gaseous RuH(PF3)4, name: hydridotetrakis(trifluorophosphine)ruthenium by binary-encounter-Bethe (BEB) theory on G0W0 levels//ωB97X-D3(BJ) (remark: not checked against measurements) => k_ion (Maxwellian electrons, k_BT = 2 eV) 4.2e-16 m³/s, k_ion (Maxwellian electrons, k_BT = 3 eV) 3.3e-15 m³/s, k_ion (Maxwellian electrons, k_BT = 5 eV) 2.4e-14 m³/s, k_ion (Maxwellian electrons, k_BT = 10 eV) 1.5e-13 m³/s
gaseous Ge2H6, name: digermane by binary-encounter-Bethe (BEB) theory on G0W0 levels//ωB97X-D3(BJ) (remark: not checked against measurements) => k_ion (Maxwellian electrons, k_BT = 2 eV) 2.7e-16 m³/s, k_ion (Maxwellian electrons, k_BT = 3 eV) 2.4e-15 m³/s, k_ion (Maxwellian electrons, k_BT = 5 eV) 1.6e-14 m³/s, k_ion (Maxwellian electrons, k_BT = 10 eV) 8.1e-14 m³/s
gaseous GaCl2(NSi2H6), name: dichloro(disilylamido)gallium by binary-encounter-Bethe (BEB) theory on G0W0 levels//ωB97X-D3(BJ) (remark: not checked against measurements) => k_ion (Maxwellian electrons, k_BT = 2 eV) 3.4e-16 m³/s, k_ion (Maxwellian electrons, k_BT = 3 eV) 3.4e-15 m³/s, k_ion (Maxwellian electrons, k_BT = 5 eV) 2.5e-14 m³/s, k_ion (Maxwellian electrons, k_BT = 10 eV) 1.4e-13 m³/s
gaseous IrCp(OH2), name: aqua(cyclopentadienyl)iridium by binary-encounter-Bethe (BEB) theory on G0W0 levels//ωB97X-D3(BJ) (remark: not checked against measurements; a ground state's spin is unsure) => k_ion (Maxwellian electrons, k_BT = 2 eV) 3.6e-15 m³/s, k_ion (Maxwellian electrons, k_BT = 3 eV) 1.6e-14 m³/s, k_ion (Maxwellian electrons, k_BT = 5 eV) 6.4e-14 m³/s, k_ion (Maxwellian electrons, k_BT = 10 eV) 2.3e-13 m³/s
gaseous TiCp2Cl2, name: dichlorobis(cyclopentadienyl)titanium by binary-encounter-Bethe (BEB) theory on G0W0 levels//ωB97X-D3(BJ) (remark: not checked against measurements) => k_ion (Maxwellian electrons, k_BT = 2 eV) 1.3e-15 m³/s, k_ion (Maxwellian electrons, k_BT = 3 eV) 9.4e-15 m³/s, k_ion (Maxwellian electrons, k_BT = 5 eV) 5.5e-14 m³/s, k_ion (Maxwellian electrons, k_BT = 10 eV) 2.6e-13 m³/s
gaseous WF(NH2), name: amidofluorotungsten by binary-encounter-Bethe (BEB) theory on G0W0 levels//ωB97X-D3(BJ) (remark: not checked against measurements; a ground state's spin is unsure) => k_ion (Maxwellian electrons, k_BT = 2 eV) 1.1e-15 m³/s, k_ion (Maxwellian electrons, k_BT = 3 eV) 5.3e-15 m³/s, k_ion (Maxwellian electrons, k_BT = 5 eV) 2.3e-14 m³/s, k_ion (Maxwellian electrons, k_BT = 10 eV) 9e-14 m³/s
gaseous CuBr2, name: copper dibromide by binary-encounter-Bethe (BEB) theory on Hartree-Fock orbitals with an ωB97M-V threshold (remark: not checked against measurements) => k_ion (Maxwellian electrons, k_BT = 2 eV) 3.1e-16 m³/s, k_ion (Maxwellian electrons, k_BT = 3 eV) 2.7e-15 m³/s, k_ion (Maxwellian electrons, k_BT = 5 eV) 1.7e-14 m³/s
gaseous BCl3(NCMe), name: (acetonitrile)trichloroboron by binary-encounter-Bethe (BEB) theory on G0W0 levels//ωB97X-D3(BJ) (remark: not checked against measurements) => k_ion (Maxwellian electrons, k_BT = 2 eV) 4.6e-16 m³/s, k_ion (Maxwellian electrons, k_BT = 3 eV) 4e-15 m³/s, k_ion (Maxwellian electrons, k_BT = 5 eV) 2.6e-14 m³/s, k_ion (Maxwellian electrons, k_BT = 10 eV) 1.4e-13 m³/s
gaseous HfF2(OH)2, name: difluorodihydroxohafnium by binary-encounter-Bethe (BEB) theory on G0W0 levels//ωB97X-D3(BJ) (remark: not checked against measurements) => k_ion (Maxwellian electrons, k_BT = 2 eV) 7.6e-17 m³/s, k_ion (Maxwellian electrons, k_BT = 3 eV) 9.4e-16 m³/s, k_ion (Maxwellian electrons, k_BT = 5 eV) 8.3e-15 m³/s, k_ion (Maxwellian electrons, k_BT = 10 eV) 5.3e-14 m³/s
gaseous AsMe2(SMe), name: (methanethiolato)dimethylarsine by binary-encounter-Bethe (BEB) theory on G0W0 levels//ωB97X-D3(BJ) (remark: not checked against measurements) => k_ion (Maxwellian electrons, k_BT = 2 eV) 8.3e-16 m³/s, k_ion (Maxwellian electrons, k_BT = 3 eV) 5.6e-15 m³/s, k_ion (Maxwellian electrons, k_BT = 5 eV) 3.1e-14 m³/s, k_ion (Maxwellian electrons, k_BT = 10 eV) 1.5e-13 m³/s
gaseous Co(EtCp)(OH), name: (ethylcyclopentadienyl)(hydroxo)cobalt by binary-encounter-Bethe (BEB) theory on G0W0 levels//ωB97X-D3(BJ) (remark: not checked against measurements) => k_ion (Maxwellian electrons, k_BT = 2 eV) 6.9e-16 m³/s, k_ion (Maxwellian electrons, k_BT = 3 eV) 4.9e-15 m³/s, k_ion (Maxwellian electrons, k_BT = 5 eV) 3e-14 m³/s, k_ion (Maxwellian electrons, k_BT = 10 eV) 1.5e-13 m³/s
gaseous BiO, name: bismuth monoxide by binary-encounter-Bethe (BEB) theory on Hartree-Fock orbitals with an ωB97M-V threshold (remark: not checked against measurements) => k_ion (Maxwellian electrons, k_BT = 2 eV) 3.6e-16 m³/s, k_ion (Maxwellian electrons, k_BT = 3 eV) 2.3e-15 m³/s